Simulation summary

PET-OMAD-S (machine-learned potential) run on Sc3InYN5 in I4mm finished: formation energy from the elements = -1.5 eV/atom
PBE+D3(BJ) run on Al2B2N3As in Pmm2 finished: formation energy from the elements = -0.4 eV/atom